Formula	System	Functional	Electron affinity [eV]
PdPtSe<sub>2</sub>S<sub>2</sub>	isolated sheet	PBEsol	4.09
MgCdCl4	freestanding sheet, +3.2% biaxial strain in its plane	PBE	3.99